Cs2RbEuF6 (P21/c, no. 14) was studied in DFT-HSE06, where its calculated band gap equals 5.28 eV.